DFT results

At the PBEsol level, CsNaMnF$_{6}$ (F$\bar{4}$3m) shows a largest spin moment on one atom of 2.696 μB.
According to HSE06@PBE, MgCdSn2O4 (Pm) has a theoretical smallest direct gap of 1.994 eV.
According to PBEsol, In$_{2}$BiSe$_{4}$ (P4/nnc) has an electron effective mass of 0.28 m_e.
According to PBE, a two-dimensional structure of ZrSnSe$_{4}$ (biaxially strained in plane by +6%) has a lowest optical phonon at the zone centre (negative if imaginary) of -51.91 cm⁻¹.
According to MACE-MPA-0 (machine-learned potential), InFeNiO$_{4}$ (R3m) has a bulk modulus of 139 GPa.
At the PBEsol level, Ga$_{2}$AlP$_{3}$ (P6$_{3}$mc) shows a hole mass (harmonic mean over directions) of 0.296 m_e.
According to LDA, Li2TeO3 (Cc) has a bulk modulus of 60 GPa.
According to r2SCAN, Pb$_{5}$S$_{3}$Te$_{2}$ (R$\bar{3}$m) (+1.6% (0001) biaxial strain) has a theoretical band gap of 0.7 eV.
According to vdW-DF-cx, SrCaRu$_{2}$O$_{6}$ (P4/mmm) has a largest spin moment on one atom of 0.885 μB.
According to MACE-MPA-0 (machine-learned potential), Ca$_{2}$PbZrO$_{6}$ (Fm$\bar{3}$m) (lattice parameters set to Sr$_{2}$PbZrO$_{6}$ values) has a lowest optical phonon at the zone centre (negative if imaginary) of -230.1 cm⁻¹.
According to LDA, In$_{6}$WO$_{12}$ (R$\bar{3}$) (+1.5% (0001) biaxial strain) has a hole mass (harmonic mean over directions) of 5.234 m_e.
At the CHGNet 0.3.0 (machine-learned potential) level, WTiO$_{4}$ (Cmmm) (under biaxial strain of +3% in the (010) plane, other dimensions fixed) (remark: doubtful: it relaxed to a cell whose proportions differ from the given one's by over 8%) shows an energy relative to the unstrained cell of 23.87 meV/atom and a mean in-plane stress, positive in tension of 11.13 GPa.
According to PBE, La$_{5}$Pb$_{3}$ (P6$_{3}$/mcm) has a density of states within about 0.4 eV of the Fermi level of 1.097 states/eV per atom.
According to PET-MAD-S 1.6 (machine-learned potential), Ru$_{7}$Pt$_{3}$ (Amm2) has a bulk modulus of 284 GPa.
According to PBE+D3(BJ), NbS$_{2}$ (P$\bar{3}$m1) has a lowest optical phonon at the zone centre (negative if imaginary) of 233.5 cm⁻¹.
According to vdW-DF-cx, 3R-WS2 (R3m) has an elastic constant C33 of 53.08 GPa, an elastic constant C44 of 20.99 GPa and a Poisson's ratio (Hill average) of 0.203.
At the TPSS level, rutile GeO2 (P42/mnm) (at 9 GPa) (remark: without LO-TO splitting) shows a highest zone-center phonon of 870 cm-1. Measurements on GeO2 (rutile, P42/mnm) at ambient pressure find a highest zone-centre phonon of 870 cm⁻¹ (single crystal, B2g, Raman).
At the LDA level, Janus SnSSe (P3m1) (remark: doubtful: it includes the strain energy of another functional's geometry) shows an energy relative to the Cc structure of -142.7 meV/atom.
According to LDA, La$_{2}$Ag$_{4}$ZnGa (R$\bar{3}$m) has a formation energy of -0.2 eV/atom.
At the PBE level, Ta$_{2}$VC$_{3}$ (P$\bar{6}$) (lattice parameters set to Ta$_{2}$VN$_{3}$ values) shows a density of states within about 0.2 eV of the Fermi level of 0.605 states/eV per atom.
At the r2SCANh level, TlGaPAs (I$\bar{4}$m2) (remark: doubtful: it includes the strain energy of another functional's geometry) shows an energy relative to the Pmm2 order of 2.009 meV/atom.
According to MACE-MPA-0 (machine-learned potential), MnFe5Sn2Ge2 (Cm) (+1% uniaxial strain along [100]) has an energy relative to the unstrained cell of 0.590 meV/atom and a uniaxial stress, positive in tension of 1.239 GPa.
At the mBJ level, LaLuAl$_{2}$O$_{6}$ (P$\bar{3}$m1) shows a hole mass (harmonic mean over directions) of 3.106 m_e.
According to PBE, Sr$_{2}$Ca$_{2}$Sb$_{2}$O (Imm2) has a volume of 29 Å³/atom.
According to PET-OMat-S (machine-learned potential), Pd2GeSi (P21) (remark: without LO-TO splitting) has a highest zone-center phonon of 304 cm-1.
According to PET-MAD-S 1.6 (machine-learned potential), BiGeSbTe4 (I-4m2) has a volume of 33 Å³/atom.
At the PBEsol level, TlBPAs (R3m) (under biaxial strain of -3% in the (11$\bar{2}$0) plane, other dimensions fixed) shows a mean distance to the nearest neighbour of 2.106 Å, a shortest distance from As to its first shell of neighbours of 2.178 Å and a longest distance from As to its first shell of neighbours of 2.224 Å.
According to rigid-ion Morse (force field), BaAl$_{2}$ZrO$_{6}$ (P4/mmm) has a volume of 11 Å³/atom.
According to r2SCAN, In$_{2}$B$_{2}$AsSb$_{3}$ (Pmm2) has a formation energy of 0.3 eV/atom.
According to PET-OMat-S (machine-learned potential), ThCu$_{2}$H$_{2}$ (P6/mmm) has a volume of 12 Å³/atom.
According to PBEsol, NaFeN (P6$_{3}$mc) (+0.5% (10$\bar{1}$0) biaxial strain) has an energy relative to the unstrained cell of 0.344 meV/atom and a mean in-plane stress, positive in tension of 0.818 GPa.
At the r2SCAN level, RuAl$_{3}$ (P4$_{2}$/mnm) shows a formation energy of -0.5 eV/atom.